Task: estimate the r²SCAN result for La₈SeO₃ (#8).
Answer: formation energy -1.68 eV per atom

Q: What does HSE06 give for Sc₂Pd₂ZnAu (#38)?
A: The formation energy is -0.91 eV per atom.